Computed values

clean NiAl(110) surface, etch step CHF3(g) → CHF (on 1 Ni) + 2 F (each on 1 Al) (CHF3 breaking its C-F bond), 0.92 nm² slab cell
functional: r²SCAN+rVV10
remark: its electronic state is in doubt
transition-state Bader charge of the reacting Al atom: 1.97 e
transition-state Bader charge of the reacting C atom: 1.44 e
transition-state Bader charge of the reacting F atom: -0.89 e

otherwise hydrogen-covered (0001) surface of AlN in its (2 × 2) reconstruction with nitrogen adatoms, reaction C2H5* + H* → C2H6(g) (recombinative desorption) at an adatom and the nearest rest atom (N-C2H5 and Al-H), in-plane supercell area 1.00 nm²
functional: r²SCAN+rVV10
transition-state Bader charge of the reacting Al atom: 2.45 e
transition-state Bader charge of the reacting N atom: -1.83 e
transition-state Bader charge of the reacting H atom: -0.69 e
transition-state Bader charge of the reacting C atom: -0.05 e

bare amorphous Al2O3 surface, ligand transfer O* + COF2 → O-COF* + F*, which hands F to a top Al atom (originally bonded to 3 O), 1.11 nm² slab cell
functional: r²SCAN+rVV10
remark: one patch of a glass that a learned potential made; the saddle covers only a later part of the step
transition-state Bader charge of the reacting Al atom: 2.57 e
transition-state Bader charge of the reacting O atom: -1.45 e
transition-state Bader charge of the reacting C atom: 2.35 e
transition-state Bader charge of the reacting F atom: -0.68 e

five-coordinate site of α-AlF3(01-12), ligand transfer F* + Ga(CH3)3 → CH3* + GaF(CH3)2, which hands CH3 to a top Al atom (originally bonded to 5 F), 1.92 nm² slab cell
functional: r²SCAN+rVV10
remark: the saddle covers only part of the step
transition-state Bader charge of the reacting Al atom: 2.63 e
transition-state Bader charge of the reacting F atom: -0.86 e
transition-state Bader charge of the reacting Ga atom: 1.40 e
transition-state Bader charge of the reacting C atom: -0.63 e

amorphous-state AlOF, ligand transfer F* + SiCl(CH3)3 → Cl* + SiF(CH3)3, which hands Cl to a top Al atom (originally bonded to 4 F and 2 O), 1.39 nm² slab cell
functional: r²SCAN+rVV10
remark: one site of one small amorphous model; the starting site has a lower form
transition-state Bader charge of the reacting Al atom: 2.62 e
transition-state Bader charge of the reacting F atom: -0.90 e
transition-state Bader charge of the reacting Si atom: 2.90 e
transition-state Bader charge of the reacting Cl atom: -0.78 e